Formula  Symmetry  System  Theory  Remark  Result
Zn diffusion along the (10-11)[1-210] symmetric tilt grain boundary in hcp Ru  -  -  DFT-PBEsol  the same calculation in r2SCAN missed its lab check  relative energy of substitutional Zn, referenced to the most stable Zn state there 0.00 eV; relative energy of the substitutional Zn–vacancy pair on Ru sites, referenced to the most stable Zn state there 2.08 eV
a-InZnO (In:Zn = 1:3)  -  O atom (bonded to 3 In; to 3 In and 1 Zn without the defect; 1.98 Å from the defect) at interstitial H (charge -1; as a hydroxyl; nearest metals In at 2.4 Å, In at 2.5 Å, Zn at 2.6 Å, Zn at 2.8 Å and In at 3.0 Å)  HSE06 on r2SCAN geometries  such values missed their lab check; a learned potential made the glass; it may ionize in a larger cell; metals trap two of the electrons, and in HSE06 such forms are almost never as stable as charge +1; the sign means little, as η is near 1  nuclear quadrupole coupling constant C_Q of ¹⁷O 4.18 MHz
hydroxylated α-Al2O3(0001) surface with 15.3 bridging OH groups per nm²  -  C atom (in a molecule with no bond to the surface; bonded to H, 2 C and Hf; one of 8 alike) of intact adsorbed Hf(MeCp)2Me(OMe), adsorption density 0.73 nm⁻²  PBEsol ΔSCF on r2SCAN+rVV10 geometries  its lab check passed, but had no case like this  binding energy Eb of the carbon 1s level with respect to the vacuum level of the surface without adsorbates (calibrated to one measured line) 289.09 eV
hydroxyl-covered anatase TiO2(001) with a terminal OH density of 4.7 × 10¹⁴ cm⁻²  -  Ti atom (in C8H20N2Ti; bonded to 2 N, and to 2 O of the surface) of the adsorbed product of the step O-H* + O-Ti(NEt2)3* → (O)2Ti(NEt2)2* + HNEt2 (earlier: Ti(NEt2)4 binds at O-H and loses NEt2 as HNEt2), adsorption density 0.78 nm⁻²  HSE06 ΔSCF on r2SCAN+rVV10 geometries  its lab check passed, but had no case like this; the real surface's full reconstruction is left out; its calibration, in a metal, may not carry over; the product may have lower forms; less sure for a transition metal in a compound  binding energy Eb of the titanium 2p3/2 level with respect to the vacuum level of the surface without adsorbates (calibrated to one measured line) 461.93 eV
isolated Zn adatom on Pd(111) at an A step (square microfacet)  -  -  transition-state theory on r2SCAN+rVV10 with PBEsol's prefactor  this method missed its lab check on barriers; the slab's magnetism may be an artefact; the prefactor is assumed, and may be tenfold off  push-out rate per path for descending the step at 25 °C 2.4e+06 s⁻¹; push-out rate per path for descending the step at 100 °C 3.7e+07 s⁻¹; push-out rate per path for descending the step at 250 °C 8.7e+08 s⁻¹; push-out rate per path for descending the step at 400 °C 5e+09 s⁻¹
baddeleyite-type hafnium oxide  -  P_{O}, O_3c site, defect charge +1, P relaxed to an interstitial-like position next to the vacated site  DFT-r2SCAN  -  on-site force constant of P along the softest direction 10.6 eV/Å²; intermediate principal value of the onsite force-constant tensor Φii of the phosphorus atom 14.5 eV/Å²; largest eigenvalue of the on-site force-constant matrix of P 27.2 eV/Å²
clean NiAl(110) surface  -  F atom (bonded to Al of the surface) of reacted hexafluorobutadiene (split into 2 × F (on Al) and C4F4 (on Al and Ni)), adsorption density 1.08 nm⁻²  r2SCAN ΔSCF on r2SCAN+rVV10 geometries  not checked against measurements; other products may be lower  EB(F 1s) plus adsorbate-free surface work function, minus EB of F bonded to C in gaseous C4F6 (F–C 1.31 Å) -6.68 eV; initial-state part of the F 1s shift (relative to F bonded to C in gaseous C4F6, F-C 1.31 Å, after adding the adsorbate-free surface's work function) -3.79 eV; final-state (screening) part of the F 1s shift (relative to F bonded to C in gaseous C4F6, F-C 1.31 Å, after adding the adsorbate-free surface's work function) -2.89 eV
amorphous SiC:H dielectric whose H atomic fraction is 42% (represented by Si40C44H60)  -  reaction Si-CH3 + H2S → Si-SH + CH4 of one molecule with one Si-CH3 bond, one 1.85 Å bond, chosen for its low-lying saddle point, between the attacked Si (bonded to 4 C) and the leaving C (bonded to 3 H and 1 Si, at 105°, 111° and 116° to the bond)  r2SCAN+rVV10  the glass is a bond-switching model  zero-point contribution to the precursor-state energy (referenced to the gas-phase molecule and pristine glass) 0.09 eV; ΔE_ZPE at the TS (vs. free gas + empty glass) 0.05 eV; ZPE-corrected minus uncorrected reaction energy (relative to the free gas and the empty glass, by-product released to the gas phase) 0.07 eV
Ge substituting for the Ga of a Ga dangling bond with three N back-bonds near the interface of SiO2 on the polar faces of Al0.25Ga0.75N  -  0.6 Å deep in Al0.25Ga0.75N, measured from interface 1, its cation face (0001) adjoining SiO2  DFT-HSE06  one site in one model  net spin magnetic moment in charge state 0 0.00 μB; d(Ge–N), shortest bond of the Ge atom, q = 0 2.058 angstrom; Q(Ge) from IAO analysis, charge state 0 0.67 e
hexagonal AlTi2C  P6_3/mmc  F bound to the Al vacancy  RPBE on rescaled r2SCAN geometries  not checked against measurements  log10 of the vacancy-to-host-atom ratio at which half of the fluorine is trapped at 100 °C -22.9; log10 of the vacancy-to-host-atom ratio at which half of the fluorine is trapped at 400 °C -12.8; log10 of the vacancy-to-host-atom ratio at which half of the fluorine is trapped at 800 °C -8.2
cubic C (carbon)  Fd-3m  Co_{C}, spin-polarized, total moment 0 μB at charge state +1 and 1 μB at charge state 0  DFT-HSE06  -  configuration-coordinate difference ΔQ between the q = +1 and q = 0 equilibrium geometries 0.97 amu^½ Å; max. atomic displacement, +1/0 0.10 angstrom
4H-silicon carbide  -  Ir_{C}, 4H, C k site, -1 charge state, off-center Ir  HSE06 (partly with r2SCAN force constants) + T-matrix  not checked against measurements; the defect's scattering is probably a little low; a charged defect's resonance can depend on the cell's size; from a small supercell, whose images affect the defect strongly  frequency of the lowest phonon-scattering resonance, sharp or broad, determined from scattering phase shifts 3.5 THz
Ruddlesden-Popper phase Sr4Ti3O10 with 2 Ba substituted for Sr in a cell of 2 formula units  -  lowest-energy configuration found, zero stress, SG I4mm, ideal RP axes a ≤ b, single-domain, 0 K, strain held fixed  DFT (LDA)  the same calculation in r2SCAN+rVV10 missed its lab check; functionals disagree over twofold along one direction; functionals disagree on whether it's polar; the cell is polar, so this may be a frozen ferroelectric's response  orientationally averaged static dielectric constant 200; a-axis static dielectric constant 281; static dielectric tensor component εbb 281; εc(0) 38.0
Cu(111) (clean surface)  -  surface Cu atom (bonded to 9 Cu, and to O of the adsorbate; 0.1 Å above the adsorbate-free surface's top heavy atom) beside intact adsorbed SiPh(OMe)3, adsorption density 0.67 nm⁻²  r2SCAN on r2SCAN+rVV10 geometries  -  ground-state QTAIM charge of Cu 0.10 e; final-state Bader charge of Cu, including the core-hole charge 0.60 e
aqueous-phase oxidation of Si(SiH3)2F-SiH3 (a model cluster for silicon) by ClO⁻ at the Si-Si bond  -  3 additional explicit water molecules, 1 M etchant, stepwise oxidation  PBE0-D3(BJ)/SMD//B3LYP-D4  this method missed its lab check; rough, as its top isn't a saddle; only the oxidant's O transfer was searched, and its Cl transfer may be much faster  ΔG‡(25 °C, largest rise from reactants or any earlier minimum) 39.9 kJ/mol; log₁₀(k_TST/s⁻¹) per bond (25 °C, [etchant] = 1 M) 5.8
the transition state of the gas-phase ligand exchange Ir(Me-amd)(CO)2 + SiH2Cl2 → IrCl(CO)2 + SiH2ClN(C(CH3)(NCH3))(CH3)  -  singlet path; Me-amd: N,N'-dimethylacetamidinate  ωB97X-D3(BJ)  -  breaking iridium–nitrogen bond distance 2.09 angstrom; MBO(Ir–N) for the breaking bond 0.87; breaking silicon–chlorine bond distance 2.19 angstrom; MBO(Si–Cl) for the breaking bond 0.94; d(Ir–Cl) of the forming bond 3.23 angstrom; Mayer's bond order for the nascent iridium-chlorine bond 0.11
a-InZnO (In:Zn = 1:2)  -  O atom (bonded to 2 In and 2 Zn at 1.95 to 2.39 Å), quenched sample no. 6, free of defects  DFT-r2SCAN  such values missed their lab check; a learned potential made the glass  nuclear quadrupole coupling constant C_Q of ¹⁷O 2.65 MHz; electric field gradient asymmetry parameter 0.70
a-In–Ga–Zn–O with cation ratio In:Ga:Zn = 1:1:2  -  In atom (with a share of the trapped electrons; neighbours O at 2.13, 2.18, 2.31, 2.39 and 2.46 Å; nearest metal Zn at 2.77 Å; 3.63 Å from the defect) at interstitial H (charge -1; as a hydroxyl; nearest metals Zn at 2.4 Å, Zn at 2.4 Å, Zn at 2.5 Å, Zn at 2.8 Å and In at 2.9 Å)  LAK ΔSCF on r2SCAN geometries  not checked against measurements; a learned potential made the glass; it may ionize in a larger cell; metals trap two of the electrons, and in HSE06 such forms are almost never as stable as charge +1; includes a lasting rearrangement of the glass; without the cell's charged background, about 0.2 eV higher per unit of positive charge  In 3d core-level shift (CLS) from the mean In binding energy in the pristine film -1.02 eV
a shorted capacitor of wurtzite Al0.67Sc0.33N (0001) between Ti-ended TiN(111) electrodes  -  8 cation planes thick, ordered alloy with zigzag chains of the rarer cation, rock-salt TiN strained to fit the film, abrupt single-domain model, with 1 N removed and 1 O added for each outermost cation at its top interface, polarized away from the top interface  LDA on r2SCAN+rVV10 geometries  not checked against measurements; the electrode is strained by up to 5.6%; includes any change in the interface's reconstruction  energy change from the stoichiometric interface, relative to N2 and O2 at 0 K, uncorrected -1.88 eV per N replaced
HfB2  P6/mmm  AlB2-type structure, in tension along [2-1-10], other stresses relaxed  DFT-r2SCAN  -  minimum acoustic wave modulus ρv_min² (7.5% strain in tension) 153.4 GPa; minimum acoustic wave modulus ρv_min² (10% strain in tension) 74.6 GPa
a-GaZnO (Ga:Zn = 1:5)  -  Zn atom (bonded to 4 O; 2.77 Å from the defect) at an O vacancy (charge +2; the missing O was bonded to 1 Ga and 2 Zn; nearest metals Ga at 2.4 Å, Zn at 2.7 Å, Zn at 2.7 Å, Zn at 2.7 Å and Zn at 2.8 Å)  LAK on r2SCAN geometries  such values missed their lab check; a learned potential made the glass; the sign means little, as η is near 1  ⁶⁷Zn C_Q 29.4 MHz
cubic V (vanadium)  Im-3m  one boron atom captured by a single vacancy, boron with 14 V in its first coordination shell  DFT-r2SCAN  run without spin, though r2SCAN would give the crystal moments  B vibrational energy ħω (lowest of three modes, frozen host lattice) 34 meV; B LVM energy (middle of 3 modes, fixed host) 34 meV; highest B vibrational frequency ħω in the rigid-lattice approximation 34 meV
deprotonation of [Pt(C2O4)(H2O)2] to [Pt(C2O4)(OH)(H2O)]⁻ and H⁺ in aqueous solution  -  ligand, in any protonation state: oxalate  PBE0-D3(BJ)/SMD//B3LYP-D4 with no outer waters and a literature proton hydration energy  the same calculation in ωB97M-V/SMD missed its lab check; the method's mean absolute error on like measurements is 4.1 log units  pKa value at 25 °C 4.5
In2O3:Bi (Ia-3, 6.25% of In sites, [Bi] = 1.9×10²¹ cm⁻³)  -  periodic neutral impurity centers of point group -3, first coordination shell of 6 O, pristine r2SCAN lattice vectors, non-SOC calculation  TASK on r2SCAN geometries  not checked against measurements; another form is close in energy, and other methods may prefer it  doping-induced shift of the lowest sublevel of the split valence band edge -0.087 eV; lowest-sublevel spectral weight of the split valence band edge Ev 55 %; energy shift upon doping of the second-lowest component of the split valence band maximum 0.002 eV; second-lowest-sublevel spectral weight of the split valence band edge Ev 39 %